DFT results

CsMoCl4 (#63); r²SCAN+U; calculated bandgap 2.12 eV
LBO (LiB3O5) (#33); DD-RSH-CAM; calculated bandgap 11.06 eV; vs lab value: band gap = 7.75 eV (298 K, direct)